formula & space group & case & functional & result \\
\hline
TaNi$_7$ & P$\bar{6}$m2 & palladium dopant on a nickel site (PdNi) (site 1 of 3), 1 of 21 replaced & r²SCAN & a-axis lattice constant 5.069 angstrom; c 4.101 angstrom; average distance from the dopant site to its 12 nearest neighbors 2.563 angstrom; relative change in volume per atom 1.523 % \\
Y$_4$AsSe$_3$ & I4/mmm & zirconium dopant on an yttrium site (ZrY) (next to 2 As and 4 Se), 1 of 16 replaced & r²SCAN & a-axis lattice constant 5.751 angstrom; c 11.54 angstrom; average distance from the dopant site to its 6 nearest neighbors 2.837 angstrom; relative change in volume per atom -1.004 % \\